* a-SiO2 with an OH site density of 4.1 sites/nm², tetrakis(dimethylamido)hafnium adsorbed on a full inhibitor layer of 1,3-diisopropylimidazol-2-ylidene (bound by IiPr + H* → C9H17N2*; 0.7 per nm²), 1.45 nm² surface unit cell: ωB97M-V//r²SCAN+rVV10 (remark: not checked against measurements; includes a rearrangement of the surface; one patch of a glass that a learned potential made; the slab has a lower form) energy change on adsorption of the intact molecule (negative if bound) -1.55 eV
* a-Si3N4 with 4.3 NH2/nm² and 4.3 NH/nm², tricarbonyl(1,3-cyclohexadiene)ruthenium adsorbed on a full inhibitor layer of acetylacetone (enol) (bound by Hacac + NH2* → C5H7O2* + NH3; 3.4 per nm²), less one molecule per cell,, 1.16 nm² surface unit cell: HSE06-D3(BJ)//r²SCAN+rVV10 (remark: not checked against measurements; one patch of a glass that a learned potential made; the slab has a lower form) energy change on adsorption of the intact molecule (negative if bound) -0.76 eV
* pristine Ru(0001), dichlorodimethylsilane adsorbed, 1.01 nm² surface unit cell: RPBE//r²SCAN+rVV10 (remark: not checked against measurements) energy change on adsorption of the intact molecule (negative if bound) 0.53 eV
* pristine W(110), bis(ethylcyclopentadienyl)ruthenium adsorbed on a full inhibitor layer of butanethiol (bound by BuSH → C4H9* + S* + ½ H2; 2.7 per nm²), less one molecule per cell,, 1.48 nm² surface unit cell: optB88-vdW//r²SCAN+rVV10 (remark: not checked against measurements) energy change on adsorption of the intact molecule (negative if bound) -1.63 eV
* a-Al2O3 with an OH site density of 7.2 sites/nm², HfCl4 adsorbed on a full inhibitor layer of aniline (bound by aniline + OH* → C6H6N* + H2O; 4.5 per nm²), less one molecule per cell,, 1.11 nm² surface unit cell: HSE06-D3(BJ)//r²SCAN+rVV10 (remark: not checked against measurements; one patch of a glass that a learned potential made; the slab has a lower form) energy change on adsorption of the intact molecule (negative if bound) -1.72 eV
* TiN(111), with a full layer of NH in the places of the next N, RuO4 adsorbed, 0.93 nm² cell: RPBE//r²SCAN+rVV10 (remark: not checked against measurements; a structure isn't fully relaxed; includes a rearrangement of the surface) energy change on adsorption of the intact molecule (negative if bound) -1.64 eV